DFT results

near-interface C_O with added H in a-SiO2/a-InGaZnO4 (model 2), depth in a-InGaZnO4 = 6.6 Å, relative to interface 1 by HISS (remark: one site in one model; a metastable level in HSE06; the passivant doesn't stay bonded at the defect; the defect moves or rebonds away from this site; a nearby site is lower; a lower state of another sort isn't counted; includes a wider rearrangement of the stack; an unsure charge correction; its depth differs with its charge; the same calculation in HSE06 missed its lab check) -> +5/+4 trap level above the valence band edge of amorphous InGaZnO4 2.01 eV